crystal  space group  system  theory  remark  result
IrRh2CoAl4  R-3m  (11-20) surface, 10.4 Å film  r²SCAN  -  density of states N(E) averaged over approximately E<sub>F</sub> ± 0.2 eV 0.484 states/eV per atom
Ca2MgNi4Sb3  P-4m2  neutral Ni-on-Sb antisite (4-fold site), 30-atom cell, from the pure elements  r²SCAN  -  formation enthalpy 2.63 eV
WCr3  Fm-3m  -  WC+SOC  doubtful  Fermi-surface average of v<sub>F</sub> 2.786 10⁵ m/s
Ca<sub>5</sub>MnSe<sub>6</sub>  #12  neutral calcium vacancy (site 1 of 3), 36-atom cell  r²SCAN  -  theoretical max. energy gap near E<sub>F</sub> 1.502 eV; theoretical occupied-unoccupied gap 0.000 eV
As<sub>3</sub>Ga<sub>8</sub>P<sub>5</sub>  #1  neutral phosphorus vacancy (site 5 of 5), 32-atom cell, from the pure elements  LDA  doubtful: it includes the strain energy of another functional's geometry  formation enthalpy 3.48 eV
N<sub>2</sub>NbOY  #46  -  PBEsol  -  ε<sub>s</sub> 136.6
Al<sub>2</sub>Fe<sub>2</sub>Ir<sub>2</sub>TiZr  #115  -  HSE06  -  theoretical max. energy gap near E<sub>F</sub> 1.620 eV; theoretical occupied-unoccupied gap 1.620 eV
Cd<sub>2</sub>Hg<sub>2</sub>Te<sub>7</sub>Zn<sub>3</sub>  #8  neutral tellurium vacancy (site 5 of 7), 42-atom cell, from the pure elements  HSE06  doubtful: it includes the strain energy of another functional's geometry  formation enthalpy 1.89 eV